MoN (Pnma), P interstitial, most stable site, P taken from P2 gas / RPBE on rescaled r²SCAN geometries (remark: not checked against measurements; the defect's cell may have distorted, which slightly raises its energy; the small cell strains the interstitial, raising its energy) / solution energy without ZPE correction 3.54 eV / solution energy E_sol with r²SCAN ZPE 3.61 eV
rutile SnO2 (P42/mnm), F on O's site next to Ga on Sn's site, charge +1, spin 1/2, about Cs symmetry, nucleus: F with 2 Sn at 2.14 to 2.15 Å and 1 Ga at 2.36 Å, part of the defect, 3.17 Å from the atom with the most spin / DD-PBE0 on HSE06 geometries / isotropic ¹⁹F hyperfine coupling constant -4.32 MHz / axial component b of the fluorine-19 hyperfine interaction (A∥ = a_iso + 2b) 1.27 MHz / Voronoi spin population of the atom -0.001 electrons